DFT results

We ran optPBE-vdW on K2Li2TeSe [Pmc21] and found that its volume is 26.9 Å³/atom.

When Y2In [P6_3/mmc] is calculated with SevenNet-l3i5 (machine-learned potential) (remark: without LO-TO splitting), the highest zone-center phonon is 137 cm-1.